Calculated properties

crystal & symmetry & case & method & remark & result \\
\hline
TaRu5Si4 & P4/mmm & (110) surface, 6.2 Å film & SOGGA & - & work function 4.79 eV \\
Sc$_3$Sb$_2$Te & - & (010) thin film, t$_{film}$ ≈ 12 Å, surface ∥ parent {110}_cubic, outermost Sb → Nb & PBEsol & - & density of electronic states g(E) within roughly 0.2 eV on either side of the Fermi level 1.487 states/eV per atom \\
Ti2Mn2VFeAl2 & P-4m2 & - & PBEsol & doubtful & optical reflectance for 589 nm light 52.12 %; n(589 nm) 3.992; k (589 nm) 2.903; n(193 nm) 1.259; k (193 nm) 1.699 \\
HfTi$_2$NbN$_4$ & P4mm, no. 99 & substitutional boron impurity at the nitrogen site (B$_{N}$) (next to 1 Hf, 4 Nb and 1 Ti), 1 of 16 replaced & r2SCAN+SOC & - & density of electronic states g(E) within roughly 0.4 eV on either side of the Fermi level 0.393 states/eV per atom \\
Pt$_4$PdCu$_7$ & P$\bar{3}$m1, no. 164 & substitutional manganese impurity at the copper site (Mn$_{Cu}$) (site 1 of 4), Mn doping level: 14.3% & LDA & - & density of electronic states g(E) within roughly 0.4 eV on either side of the Fermi level 0.606 states/eV per atom; spin polarization P close to the Fermi level 9.62 %; net μ$_{spin}$ per cell 2.405 Bohr magnetons; largest atomic spin magnetic moment 2.029 Bohr magnetons \\
CsAcS$_2$ & R3m, no. 160 & - & PBEsol & - & Voigt–Reuss–Hill shear modulus 16.88 GPa; Young's modulus (Voigt–Reuss–Hill average) 43.68 GPa; C$_{11}$ 66.08 GPa; C$_{12}$ 26.05 GPa; C$_{13}$ 19.02 GPa \\
CrAl$_4$ & - & (101) thin film, thickness ≈ 12 Å, indexed as {215} in the underlying tetragonal cell, Ga substituted for the outermost Al & HSE06 & - & theoretical band gap 0.00 eV \\
ScTi$_3$Co$_2$Ni$_6$ & Cm, no. 8 & - & PBEsol & - & average volume per atom 12.3 Å³/atom \\
TiAl3-type VPt$_3$ & - & - & PBEsol+DMFT & - & maximum dynamically screened moment of a d shell in the paramagnetic state 0.652 Bohr magnetons; maximum instantaneous local moment of a d shell 1.970 Bohr magnetons \\
B$_3$PAsSb(010) & Cm, no. 8 & 8.5 Å thick & MS1 & - & E$_{vac}$ − E$_{CBM}$ 4.60 eV \\
AgBrCl & Cm, no. 8 & - & rVV10 & - & average volume per atom 26.2 Å³/atom \\
TaMo$_5$(10$\bar{1}$0) & P$\bar{3}$m1, no. 164 & 7.7 Å thick & MACE-MPA-0 (machine-learned potential) & - & surface energy 3.12 J m-2 \\
MgZn$_5$S$_5$Se & R3m, no. 160 & - & HSE06 & - & theoretical max. energy gap near E$_F$ 2.705 eV; theoretical energy separation between the highest filled and lowest empty states 2.705 eV \\
In4Al4AsP5Sb2 & P1 & - & mTASK & - & harmonic mean of the directional hole effective masses 0.256 m_e \\
CaZn$_4$Ge$_3$ & P4/mmm, no. 123 & neutral vacancy on the calcium sublattice (V$_{Ca}$), 32-atom simulation cell, with respect to the elemental phases & HSE06 & doubtful: it includes the strain energy of another functional's geometry & defect formation enthalpy ΔH$_f$ 2.08 eV \\
Na$_2$LiPSe$_4$(100) & I$\bar{4}$, no. 82 & 14.2 Å thick & HSE06 & - & average distance from each atom to its closest neighbor 2.435 Å; separation of the film's two opposite outermost atomic planes 13.15 Å; min. internuclear distance 2.175 Å \\
Ga2TeSe & P63mc & sheet, 1 layer & rev-vdW-DF2 & doubtful & E$_{vac}$ − E$_{CBM}$ 4.48 eV \\
Hg3ZnSe2Te2 & R3m & (11-20) surface, 8.8 Å film & PBEsol & - & theoretical band gap 0.80 eV \\
C15 TiCo2 & Fd-3m & - & AM05 & - & density of electronic states g(E) within roughly 0.4 eV on either side of the Fermi level 1.404 states/eV per atom \\
Ag$_3$Zn$_4$Al$_4$(100) & P$\bar{1}$, no. 2 & 14.1 Å thick & HSEsol & - & density of electronic states g(E) within roughly 0.2 eV on either side of the Fermi level 0.248 states/eV per atom \\
MgCdS2 & Pna21 & (010) surface, 12.2 Å film & TPSS & - & theoretical minimum direct band gap 2.708 eV \\
HfNb3Mo2N6 & P3m1 & O substituting for N (site 5 of 6), 16.7% O & MS2 & - & density of electronic states g(E) within roughly 0.4 eV on either side of the Fermi level 0.412 states/eV per atom \\
Ir$_3$CoSi$_2$ & Pmc2$_1$, no. 26 & neutral vacancy on the iridium sublattice (V$_{Ir}$) (next to 8 Ir and 5 Si), 24-atom simulation cell, with respect to the elemental phases & HSE06 & doubtful: it includes the strain energy of another functional's geometry & defect formation enthalpy ΔH$_f$ 1.25 eV \\
Cd$_7$STe$_6$ & R3m, no. 160 & neutral vacancy on the cadmium sublattice (V$_{Cd}$) (site 5 of 7), 42-atom simulation cell, with respect to the elemental phases & PBEsol & - & defect formation enthalpy ΔH$_f$ 2.66 eV \\
SrMgGe$_3$(001) & Cmcm, no. 63 & 6.1 Å thick & TASK & - & work function 3.71 eV \\
SiSSe & P2$_1$/c, no. 14 & free-standing 2D crystal, 1 layer thick & mTASK & - & ionisation energy 6.65 eV \\
ZrMnPt2 & I-4m2 & (100) surface, 5.9 Å film & PBEsol+DMFT & - & maximum dynamically screened moment of a d shell in the paramagnetic state 3.820 Bohr magnetons; maximum instantaneous local moment of a d shell 3.919 Bohr magnetons \\
tetragonal BaO2 & I4/mmm & Hf substituting for Ba, 1 in 16 & AM05 & doubtful: it includes the strain energy of another functional's geometry & substitution energy E$_{sub}$ -1.35 eV \\
Cu$_2$In & Fd$\bar{3}$m, no. 227 & substitutional gallium impurity at the indium site (Ga$_{In}$), 1 of 8 replaced & r2SCAN+SOC & - & substitution energy E$_{sub}$ 0.24 eV \\
In$_2$Ga$_6$AsSb$_7$ & Cm, no. 8 & neutral vacancy on the gallium sublattice (V$_{Ga}$) (site 5 of 6), periodic cell with 48 atoms & HSE06 & - & theoretical energy separation between the highest filled and lowest empty states 0.000 eV \\
Zr4C2N & Cmmm & - & MS1 & doubtful: it includes the strain energy of another functional's geometry & ΔH$_{mix}$ relative to Zr$_4$N$_3$ (Cmmm) and Zr$_4$C$_3$ (Cmmm) -12.54 meV per atom \\
Ta7Mo & P-1 & - & HSE06 & - & density of electronic states g(E) within roughly 0.4 eV on either side of the Fermi level 0.981 states/eV per atom \\